## RbFeCl3 (C2/c, monoclinic)
r²SCAN+U results
volume: 26.3 Å³/atom

## HfPt5 (Cmmm)
DFT (r2SCAN) results
volume: 15.9 Å³/atom

## LaMnNi4H7 (F-43m, cubic)
DFT (r2SCAN) results
volume: 8.5 Å³/atom

## AgTeSe2 (I4/mmm, tetragonal)
DFT (r2SCAN) results
volume: 23.5 Å³/atom

## BaAgSi2 (Cmcm, orthorhombic)
DFT (r2SCAN) results
volume: 23.3 Å³/atom

## Ni2RhGa (I-4m2, tetragonal)
DFT (r2SCAN) results
volume: 12.2 Å³/atom

## La3Mg3IrPt2 (P-62m, hexagonal)
DFT (r2SCAN) results
volume: 23.3 Å³/atom

## NaBrF4 (I4/mcm, tetragonal)
DFT (r2SCAN) results
volume: 14.2 Å³/atom